Calculated properties

- IrCs$_4$S$_2$O$_2$ (space group P-1): HSE06 hybrid DFT net magnetic moment 0.11 μB per atom
- SnAu$_3$Ag (space group C2/c): DFT (PBEsol) (remark: without LO-TO splitting) highest zone-center phonon frequency 147 cm⁻¹
- Sr2Cu (space group Pnma), (010) surface, 8.6 Å film: rev-vdW-DF2 work function 2.77 eV
- Si$_6$Ge$_5$C (space group P31m): DFT (PBEsol) formation energy 0.09 eV per atom
- TiSnAuAgTe$_4$ (space group C2): r2SCAN meta-GGA density 6.151 g/cm³, mean distance to the nearest neighbour 2.702 Å, mean distance from Ag to its 4 nearest neighbours 2.818 Å, mean distance from Au to its 4 nearest neighbours 2.766 Å
- V$_2$ZrHf$_2$Se$_{10}$ (space group C2/m), phosphorus substituting for selenium (P$_\text{Se}$) (next to 2 Hf and 1 V), 5% P: MGGAC largest spin moment on one atom 1.581 μB
- Co$_3$Se$_4$O$_{10}$Cl$_2$ (space group C2/m), iron substituting for cobalt (FeCo) (site 2 of 2), 1 in 6: HSE06 hybrid DFT theoretical gap between filled and empty levels 2.963 eV, net spin moment of the cell 19 μB, largest spin moment on one atom 3.678 μB
- YCaBa$_2$Te$_4$ (space group P2/m), neutral calcium antisite on the yttrium site (CaY), 32-atom cell: rMS-RPBEl density of states within about 0.4 eV of the Fermi level 0.274 states/eV per atom
- (10-10)-oriented PdCa$_3$Ba surface (space group P6$_3$/mmc), 21.1 Å film: r2SCAN+SOC (remark: doubtful) density of states within about 0.2 eV of the Fermi level 0.909 states/eV per atom
- ordered Sn$_{0.3125}$Ge$_{0.5625}$Si$_{0.125}$ (space group Cm), neutral tin-site vacancy (VSn) (site 2 of 5), 48-atom cell: DFT-LDA density of states within about 0.4 eV of the Fermi level 0.173 states/eV per atom
- TaLaBa$_2$O$_6$ (space group R-3), rhenium substituting for tantalum (ReTa), 1 in 4: vdW-DF-cx (remark: doubtful: it includes the strain energy of another functional's geometry) substitution energy 5.49 eV
- (100)-oriented Zn$_2$BaSi$_2$ surface (space group I4/mmm), 4.4 Å film: HISS+SOC theoretical band gap 0.00 eV
- Mg6STe3Se2 (space group C2/m): HSE06 hybrid DFT formation energy -1.17 eV per atom
- (110)-oriented CuAg$_9$ surface (space group P4/m), 4.5 Å film: HISS (remark: doubtful: the k-mesh, or the interpolation on it, may be too coarse) density of states within about 0.2 eV of the Fermi level 0.197 states/eV per atom
- (010)-oriented Sn$_2$VBaF$_8$ surface (space group P-1), 16.5 Å film: HISS largest spin moment on one atom 2.454 μB
- Al3B3N5P (space group Cm), neutral Al-on-B antisite (next to 3 N), 36-atom cell: HSE06+D3 (remark: doubtful: the cells may differ in a second way, such as a distortion that only some of them made, so their differences needn't come from the stated change) theoretical widest gap near the Fermi level 2.369 eV, theoretical gap between filled and empty levels 2.369 eV
- Sn$_3$HfO$_8$ (space group Cm), neutral tin-site vacancy (VSn) (site 3 of 3), 36-atom cell, from the pure elements: SevenNet-0 (machine-learned potential) formation energy 10.09 eV
- 1T'-TaTe2 (space group C2/m), Sb substituting for Te (site 3 of 3), 1 in 18: rVV10 substitution energy 0.84 eV
- Al$_3$Ta$_2$, thin film exposing the (100) face, about 9 Å thick, with Ru for the outermost Al: DFT (PBEsol) mean distance to the nearest neighbour 2.584 Å, height between the outermost atoms 7.892 Å, distance from a replaced site to the nearest atom of the rest of the film 2.494 Å
- ordered PdNiGe$_{0.5}$Si$_{0.5}$ (space group P4mm), neutral silicon antisite on the palladium site (SiPd) (next to 4 Ge, 4 Ni, 4 Pd and 1 Si), 24-atom cell: r2SCAN+rVV10 density of states within about 0.4 eV of the Fermi level 0.336 states/eV per atom
- Cs2TlSb (space group Imm2), (010) surface, 9.4 Å film: PBEsol+D3(BJ) ionization potential 2.10 eV
- MoZr$_5$ (space group P4/mmm), manganese substituting for zirconium (MnZr) (next to 4 Mo and 9 Zr), 1 in 20: HSE06 hybrid DFT (remark: doubtful: the cells may differ in a second way, such as a distortion that only some of them made, so their differences needn't come from the stated change) substitution energy 0.17 eV
- CdZn4Se4Te (space group I-4m2): PET-OMAD-S (machine-learned potential) elastic constant C44 31.75 GPa, Poisson's ratio (Hill average) 0.319, longitudinal speed of sound in a polycrystal 3.991 km/s, transverse speed of sound in a polycrystal 2.058 km/s, elastic Debye temperature 236.0 K
- RhMg$_2$Ca (space group Cmcm), neutral rhodium-site vacancy (VRh), 32-atom cell: HISS density of states within about 0.4 eV of the Fermi level 0.396 states/eV per atom
- Ru$_2$B$_3$ (space group P6$_3$/mmc), chromium substituting for ruthenium (CrRu), 1 in 16: r2SCAN+rVV10 density of states within about 0.4 eV of the Fermi level 0.212 states/eV per atom
- La3GeN (space group P4/mbm): PET-OMat-S (machine-learned potential) lowest optical phonon at the zone centre (negative if imaginary) 46.38 cm⁻¹
- BaSi$_2$ (space group P4$_3$32), germanium substituting for silicon (GeSi), 1 in 32: mBEEF (remark: doubtful: it includes the strain energy of another functional's geometry) substitution energy -0.17 eV
- (010)-oriented MgSr$_2$Sb$_2$ surface (space group Cmc2$_1$), 8.8 Å film: r2SCAN+rVV10 (remark: doubtful: it includes the strain energy of another functional's geometry) surface energy 0.73 J/m²
- Mg5Pd6Sn (space group P2/m): r2SCAN meta-GGA volume 16.1 Å³ per atom
- Ge7Si2C3 (space group Cm), neutral Si vacancy (site 2 of 2), 36-atom cell, from the pure elements: DFT (PBEsol) formation energy 1.10 eV
- Mg2ZrSnO6 (space group R3), neutral Mg vacancy (site 1 of 2), 40-atom cell, from the pure elements: DFT (PBEsol) formation energy 9.01 eV
- (110)-oriented Al$_3$Pd$_2$Co surface (space group P4/mmm), 6.2 Å film: PBEsol+DMFT largest lasting moment of a d shell in the paramagnet 0.416 μB, largest instantaneous moment of a d shell 1.391 μB, mass enhancement of the quasiparticles 1.411